First-principles data

At the GGA-PBEsol level, interstitial N at the Σ7 (321)[-111] symmetric tilt grain boundary in CsCl-type NiAl (areal solute density 1.09 atoms/nm²) (remark: not checked against measurements) shows a segregation energy from the same sort of site in bulk NiAl (negative if bound) (most stable site) of -1.09 eV.